First-principles data

Q: What does r2SCAN ΔSCF on r2SCAN+rVV10 geometries give for a surface Mo atom (bonded to 10 Mo, and to B of the adsorbate; level with the adsorbate-free surface's top heavy atom) beside the adsorbed product of the step BH3 → BH2* + H* on adsorbate-free Mo(110) (surface concentration Γ = 0.89 nm⁻²) (remark: its lab check passed, but had no case like this; the product may have lower forms)?
A: The core-level Mo 3d5/2 binding energy (from the Fermi level, calibrated to one measured line) is 227.74 eV, the core-level Mo 3d5/2 binding-energy shift (relative to the substrate's own line) is -0.16 eV, the initial-state part of the Mo 3d5/2 shift (relative to the substrate's own line) is -0.02 eV and the final-state (screening) part of the Mo 3d5/2 shift (relative to the substrate's own line) is -0.14 eV.